Calculated properties

Compound & Space group & System & Theory & Result \\
\hline
TiSb₃P & Pm, no. 6 & +3% uniaxial deformation along [010] & DFT-LDA & density of states within about 0.2 eV of the Fermi level 0.729 states/eV per atom; energy relative to the unstrained cell 5.490 meV/atom; uniaxial stress, positive in tension 1.806 GPa \\
cubic perovskite SrNbO₃ & Pm3̄m, no. 221 & under 5 GPa pressure & r²SCAN & density of states within about 0.2 eV of the Fermi level 0.232 states/eV per atom \\